Computed values

Crystal; Case; Functional; Remark; Ru 3d5/2 core-level shift with respect to the substrate line [eV]; Initial-state component of the Ru 3d5/2 binding energy shift with respect to the substrate line [eV]; Final-state contribution to the Ru 3d5/2 core-level shift relative to the substrate peak [eV]
clean RuAl(110); "surface Ru atom (bonded to 6 Al and 4 Ru, and to Cl of the adsorbate; level with the adsorbate-free surface's top heavy atom; one of 3 alike) beside reacted WOCl4 (split into Cl3OW (on Al and Ru) and Cl (on Al and Ru)), surface coverage 1.00 nm⁻²"; r2SCAN ΔSCF on r2SCAN+rVV10 geometries; "its lab check passed, but had no case like this; other products may be lower"; -0.06; 0.04; -0.10